Computed values

With PBE, we obtain for SnSi3Ge4 (P-43m) (-1% biaxial strain in the (001) plane) a lowest optical phonon at the zone centre (negative if imaginary) of 69.71 cm⁻¹.